First-principles data

## Mn$_3$Zn$_2$Ge$_5$ (space group P2$_1$2$_1$2$_1$)
r2SCAN results
largest atomic moment: 3.61 μB
magnetisation: 0.00 T
size of the spin polarisation at Fermi level: 0.00 %
lead of parallel spins over the best other order: -70 meV per magnetic atom

## NiMnS2 (space group P-3m1)
r2SCAN+rVV10 results
largest atomic moment: 4.13 μB
magnetisation: 0.58 T
lead of parallel spins over the best other order: 109 meV per magnetic atom